{"compound": "RuVZr", "space_group": "Imma", "method": "DFT (r2SCAN)", "ρλ figure of merit along the worst transport axis [×10⁻¹⁶ Ω m²]": 12.9}
{"compound": "ZrV5P3", "space_group": "P21/m", "method": "DFT (r2SCAN)", "net magnetization [μB per atom]": 0.00}
{"compound": "Pd2BiAs", "space_group": "R-3m", "method": "DFT (r2SCAN)", "Pd 4d electron count per atom (filled states)": 9.2, "mean energy of the filled palladium 4d states measured from the Fermi level [eV]": -3.35, "Bi 6s electron count per atom (filled states)": 1.9, "mean energy of the filled bismuth 6s states measured from the Fermi level [eV]": -10.82, "Bi 6p electron count per atom (filled states)": 2.9, "mean energy of the filled bismuth 6p states measured from the Fermi level [eV]": -3.08}
{"compound": "HfCl2F2", "space_group": "P2/c", "method": "hybrid DFT (HSE06)", "computed minimum direct band gap [eV]": 5.99, "computed band gap including spin-orbit coupling [eV]": 5.97, "computed direct gap E_g,dir with spin-orbit coupling included [eV]": 5.97}
{"compound": "AlZn2Y2", "space_group": "Cmmm", "method": "DFT (r2SCAN)", "modulus of rigidity (G) [GPa]": 39.2, "tensile modulus [GPa]": 99.0, "Poisson ratio (ν)": 0.26, "D_calc [g/cm3]": 5.22, "bulk modulus [GPa]": 68.2, "Ranganathan–Ostoja-Starzewski anisotropy index": 0.85}
{"compound": "SnAuTi4N2", "space_group": "P-6m2", "method": "DFT (r2SCAN)", "optical absorption per unit volume of a small spherical particle in water between 400 and 700 nm [μm²/μm³]": 16, "optical absorption per unit volume of a small spherical particle in water between 700 and 1350 nm [μm²/μm³]": 5.1}
{"compound": "Fe4Be3Si3O12Se", "space_group": "P2", "method": "r2SCAN+U", "Se 4p electron count per atom (filled states)": 5.1, "band center ε_4p − E_VBM of occupied Se states [eV]": -2.27}
{"compound": "AmKGeS4", "space_group": "P21", "method": "r2SCAN+rVV10", "effective mass of electrons [m₀]": 11.00}